When MoW₂Si₆ (space group C2/m) is calculated with PBEsol, the atomic volume is 13 Å^3/atom.

When matlockite-type SrFBr (space group P4/nmm) (-3% uniaxial deformation along [110], cell otherwise fixed) is calculated with CHGNet 0.3.0+D3(BJ) (machine-learned potential), the total energy per atom referenced to zero strain is 5.129 meV/atom and the stress along the uniaxial loading direction (positive for tension) is -2.665 GPa.

We ran PBEsol on Sn₂Au (space group I4/mmm) (ε_biax = -3.6% in the (001) plane) and found that its strain along the (001) plane normal is 4.813 %.

We ran LDA (VWN) on Ni₄MnCo₂Fe (space group P4̄m2) and found that its average DOS within approximately ±0.2 eV of the Fermi level is 1.119 states/eV per atom, its spin polarisation near the Fermi level is -0.92 % and its highest spin magnetic moment among all atomic sites is 2.649 Bohr magnetons.

We ran LDA on MoWNb₂S₈ (space group Cm) (-4.5% uniaxial deformation along [001], cell otherwise fixed) and found that its total energy per atom referenced to zero strain is 25.54 meV/atom and its stress along the uniaxial loading direction (positive for tension) is -10.90 GPa.

When AlLu₂As₃ (space group P6̄m2) is calculated with r²SCAN (remark: doubtful: it includes the strain energy of another functional's geometry), the formation enthalpy is -1.1 eV/atom.

When InSc₂Y₂N₅ (space group P1) (ordered, space group P1, 63% unlike pairs) is calculated with HSE03, the calculated energy band gap is 1.6 eV.

When ordered Sn₀.₅Ge₀.₅Te (space group Cm) is calculated with PBE (remark: without LO-TO splitting), the top zone-centre optical mode is 146 cm^-1.

We ran PBEsol on pyrochlore yttrium zirconate (biaxially strained by -2.4% in the (001) plane, cell otherwise fixed) and found that its total energy per atom referenced to zero strain is 20.53 meV/atom and its average in-plane normal stress (+ tensile, − compressive) is -11.15 GPa.

When FePtPdNi (space group Pmmm) is calculated with PBE, the atomic volume is 14 Å^3/atom.

When ThB12 (space group Fm-3m) is calculated with r2SCAN+SOC, the atomic volume is 8 Å^3/atom.

We ran PBE+D3(BJ) on PtSSe (space group P3m1) (ordered, space group P3m1, 25% unlike pairs) and found that its average DOS within approximately ±0.4 eV of the Fermi level is 0.210 states/eV per atom.